Simulation summary

Calculations on V$_{6}$MoMn$_{5}$ (Immm) with r²SCAN with spin–orbit coupling yield a magnetic anisotropy constant K of 0.014 MJ/m³, a magnetocrystalline energy of 0.0013 meV per magnetic atom and a spin-only magnetisation of 0.08 T.

Calculations on Ti$_{4}$InC$_{2}$As (P$\bar{6}$m2) with r²SCAN yield a V/N of 14 Å³ per atom.

With r²SCAN, we obtain for AgSbSO$_{2}$F$_{6}$ (P2$_{1}$/c) a second-order elastic constant C$_{46}$ of 0.7 GPa.

Calculations on CoPtO$_{4}$ (P2$_{1}$/c) with r²SCAN+U yield a magnitude of the Pt spin magnetic moment with spin-orbit coupling of 0.21 μB, a magnitude of the O spin magnetic moment with spin-orbit coupling of 0.12 μB and a net spin moment μ$_{S}$ from a spin-orbit calculation of 0.92 μB per formula unit.

Calculations on Ni$_{5}$Ge$_{3}$ (Cmmm) with r²SCAN yield a per-atom electron population of the occupied Ni(3d) states of 8.9, a Ni 3d-band center vs. E$_{F}$ (occupied states) of -2.25 eV, a per-atom electron population of the occupied Ge(4s) states of 1.5, a Ge 4s-band center vs. E$_{F}$ (occupied states) of -10.00 eV, a per-atom electron population of the occupied Ge(4p) states of 3.0 and a Ge 4p-band center vs. E$_{F}$ (occupied states) of -4.94 eV.

Calculations on Fr2ThO3 (C2/m) with r²SCAN yield a hole mass 7° off [10$\bar{1}$] of 1.2 m_0, a hole eff. mass (b direction) of 3.9 m_0 and a hole mass 14° off [101] of 5.2 m_0.

Calculations on RaSrCo2O6 (Amm2) with r²SCAN+U yield a net magnetization of 0.0 Bohr magnetons per atom.

Calculations on RbV$_{2}$Br$_{8}$ (P$\bar{1}$) with HSE06 yield a calculated band gap of 0.4 eV.

Calculations on Li$_{2}$MnBr$_{6}$ (P$\bar{3}$1m) with r²SCAN+U+rVV10 yield a depth of the opposite-spin VBM below the overall VBM of 0.10 eV and an energy separation between the spin-up and spin-down conduction band minima of 2.25 eV.

With r²SCAN+U, we obtain for FrMoF4 (P4/mbm) a splitting between the top valence band and the next same-spin band of 0.00 eV.

Calculations on Ag$_{3}$Pd$_{3}$Te$_{8}$ (R$\bar{3}$m) with r²SCAN+rVV10 yield a formation enthalpy of -0.1 eV atom⁻¹.

Calculations on Ba$_{2}$Sc$_{2}$Sb$_{2}$P (I4/mmm) with r²SCAN+rVV10 yield a bare Drude plasma energy of 2.02 eV, a smallest principal value of unscreened ħω_p of 1.24 eV, a lowest plasmon energy of 10.61 eV, a solar absorptance α$_{s}$ (opaque) of 64 %, a visible light transmittance of a 10 nm film of 37 % and a hyperbolic window width of 0.00 eV.

With r²SCAN, we obtain for Y$_{3}$PbC (Pm$\bar{3}$m) an imaginary part of the interband dielectric function at 3 eV of 9.7 and an imaginary part of the interband dielectric function at 5 eV of 8.2.

With r²SCAN, we obtain for ZrTaC$_{2}$ (P4/mmm) a bulk elastic modulus of 283 GPa.

Calculations on Ba$_{2}$IrGa$_{7}$ (P$\bar{4}$m2) with r²SCAN yield a (ρλ)_max (worst transport axis) of 36.9 ×10⁻¹⁶ Ω m².

Calculations on CeTiAsO2 (Cmcm) with r²SCAN yield a first-neighbor distance r(Ti–O) of 1.91 Å, a first-neighbor distance r(Ce–O) of 2.45 Å and a first-neighbor distance r(Ti–As) of 2.63 Å.

With r²SCAN, we obtain for Ca$_{2}$C$_{3}$ (Fdd2) a hole effective mass along c of 0.89 m_0, a hole eff. mass (a direction) of 8.8 m_0 and a hole eff. mass (b direction) of 25 m_0.

Calculations on Zr$_{2}$Mn$_{2}$C$_{3}$ (C2/m) with r²SCAN yield a Zr 4d contribution to N(E$_{F}$) in states per eV per Zr atom of 0.091, a Mn 3d contribution to N(E$_{F}$) in states per eV per Mn atom of 0.16 and a C 2p contribution to N(E$_{F}$) in states per eV per C atom of 0.042.

With r²SCAN, we obtain for TiV$_{2}$Mo$_{5}$ (I4/mmm) a reflectance (λ = 450 nm) of 58 %, a reflectance (λ = 550 nm) of 60 %, a reflectance (λ = 633 nm) of 62 % and a reflectance (λ = 650 nm) of 62 %.

Calculations on La$_{3}$Mn$_{2}$N$_{6}$ (I4/mmm) with r²SCAN yield a first-neighbor distance r(Mn–N) of 1.81 Å and a first-neighbor distance r(La–N) of 2.53 Å.

Calculations on Sr2AgAu4Zn3 (P-4m2) with r²SCAN yield an imaginary part of the interband dielectric function at 0.5 eV of 70, an imaginary part of the interband dielectric function at 0.75 eV of 36, an imaginary part of the interband dielectric function at 1 eV of 35, an imaginary part of the interband dielectric function at 1.25 eV of 29, an imaginary part of the interband dielectric function at 1.5 eV of 23 and an imaginary part of the interband dielectric function at 2 eV of 14.

Calculations on Y$_{2}$InN (P6$_{3}$/mmc) with r²SCAN yield a modulus of elasticity in shear of 55.5 GPa, a Young's modulus (Y) of 138 GPa, a Poisson's ratio of 0.24, a ρ$_{calc}$ of 6.00 g/cm3, a bulk modulus B of 90.1 GPa and a universal anisotropy index A^U of 0.01.

Calculations on Cd$_{2}$OS (I$\bar{4}$2d) with HSE06 yield a calculated E$_{g}$ (direct) of 1.32 eV and a calculated band gap including spin-orbit coupling of 1.32 eV.

Calculations on the uranium rhodium germanide URh2Ge2 (#129) with r²SCAN (remark: metallic, and in good metals electrons carry most of the heat) yield a ratio of bulk modulus to shear modulus of 3.45, a longitudinal wave velocity of 4.39 km s⁻¹, a transverse acoustic velocity of 2.01 km s⁻¹, an average sound velocity of 2.26 km s⁻¹, a Debye temperature θ$_{D}$ of 258 K and a minimum lattice contribution to the thermal conductivity of 0.69 W/m·K.

Calculations on Pd$_{2}$Se$_{3}$ (Cmcm) with r²SCAN+rVV10 yield a ratio of bulk modulus to shear modulus of 2.22, a longitudinal wave velocity of 2.90 km s⁻¹, a transverse acoustic velocity of 1.54 km s⁻¹, an average sound velocity of 1.72 km s⁻¹, a Debye temperature θ$_{D}$ of 181 K and a minimum lattice contribution to the thermal conductivity of 0.41 W/m·K.

Calculations on Hf$_{5}$TaSi$_{4}$ (P4/m) with r²SCAN yield a colour parameter L* of 75, an a* (CIELAB colour) of 0.00, a color parameter b* of 4 and a C* of 4.

Calculations on YbPd$_{5}$Al$_{2}$ (I4/mmm) with r²SCAN yield a formation enthalpy of -0.9 eV atom⁻¹.

With r²SCAN+U+rVV10, we obtain for Cs$_{2}$CrCl$_{5}$ (P4/mmm) a principal EFG component V$_{zz}$ at the Cs site of 5.88 ×10²¹ V/m², an asymmetry parameter of the electric field gradient at Cs of 0.39, an unsigned quadrupole coupling constant (QCC) of Cs of 0.487 MHz, a highest pure quadrupole resonance frequency of cesium of 0.103 MHz, a principal EFG component V$_{zz}$ at the Cr site of 7.18 ×10²¹ V/m² and an asymmetry parameter of the electric field gradient at Cr of 0.00.

With r²SCAN, we obtain for AgZn$_{6}$Ga$_{5}$ (Pmmm) an imaginary part of the interband dielectric function at 3 eV of 13 and an imaginary part of the interband dielectric function at 5 eV of 2.5.

With r²SCAN, we obtain for Sr$_{3}$Ag$_{4}$Sn$_{4}$ (Immm) a real part of the dielectric function at 633 nm of 5.0 and an imaginary permittivity ε″ at 633 nm of 11.

With r²SCAN+rVV10, we obtain for Rb$_{2}$InSnBr$_{5}$ (Cmc2$_{1}$) a first-neighbor distance r(Sn–Br) of 2.91 Å, a first-neighbor distance r(In–Br) of 3.00 Å and a first-neighbor distance r(Rb–Br) of 3.49 Å.

With HSE06, we obtain for Li$_{3}$Mg$_{2}$PuO$_{6}$ (C2/m) a calculated band gap of 3.1 eV.